Calculated properties

Al7BN8 (Cm, #8), Co atom occupying an Al lattice site, chemically ordered alloy, 4b site, 4 N neighbors, mean bond length 1.90 Å by DD-RSH-CAM (remark: this method missed its lab check on levels) -> E_ZPL (electron capture, initial charge 0) 3.58 eV, relaxation energy for electron capture in charge state 0 0.79 eV, mean energy of the phonons coupled to electron capture by a center of charge 0 92 meV, lower bound on the Huang–Rhys factor S for electron capture in charge state 0 8.6, classical NMP barrier (e⁻ capture, initial charge state 0) 2.48 eV, peak emission energy Eem for electron capture at charge 0 (if radiative) 2.79 eV
a-SiO2-coated a-InGaZnO4 (model structure 2), Si atom (bonded to 3 O at 1.59 Å and 1 F at 1.64 Å; bonded to the added F; 1.7 Å into the amorphous SiO2 from the interface) at an O vacancy with added F (charge +1; 0.5 Å into the amorphous SiO2 from the interface) in a stack by PBEsol ΔSCF on HSE06 geometries (remark: atoms' shifts narrowly missed their lab check; one small model of the interface; includes a wider rearrangement of the stack; the frozen core made Si's shifts 12% too large in test molecules) -> Si 2p CLS vs. mean BE inside defect-free a-SiO2 1.05 eV, initial-state Si 2p CLS vs. the mean line of the defect-free a-SiO2 interior 1.09 eV, total minus initial-state Si 2p BE shift, both measured from the mean line inside the amorphous SiO2 with the defect absent -0.04 eV
bond cleavage in SiH3SiH2SiH2* yielding SiH2SiH2* and SiH3* on the Sc/Si-terminated (010) facet of ScSi (axes chosen so that c < a < b) by rev-vdW-DF2 (remark: not checked against measurements; an adsorbate has partly split) -> surface reaction energy ΔE, each adsorbate in its own cell -0.51 eV
gaseous SnCl3(NCO), name: trichloro(isocyanato)tin by G0W0@ωB97X-D3(BJ)//ωB97X-D3(BJ) (remark: not checked against measurements) -> binding energy of occupied level 8 counted down from the HOMO, degenerate levels counted once 17.8 eV, binding energy of occupied level 9 counted down from the HOMO, degenerate levels counted once 19.3 eV, binding energy of occupied level 10 counted down from the HOMO, degenerate levels counted once 25.6 eV, binding energy of occupied level 11 counted down from the HOMO, degenerate levels counted once 26.3 eV, binding energy of occupied level 12 counted down from the HOMO, degenerate levels counted once 29.3 eV, binding energy of occupied level 13 counted down from the HOMO, degenerate levels counted once 34.5 eV